Simulation summary

PBEsol on HSE06 geometries gives the sulfur–fluorine complex (S(C)–Fᵢ) in 4H-carborundum (4H polytype, charge 0, spin 1/2, on the hexagonal site of C, about Cs symmetry, nucleus: Si with 4 C at 1.87 to 1.89 Å, 3.12 Å from the atom with the most spin, mean of 2 alike) (remark: probably depends on the cell's size; a mean over unlike nuclei or directions; rough, as it's sensitive to the k-mesh; the isotropic part lacks core polarization) an isotropic ²⁹Si hyperfine parameter A_iso of -23.7 MHz and an anisotropic HF interaction constant b for ²⁹Si (defined by A∥ = a + 2b) of -1.28 MHz.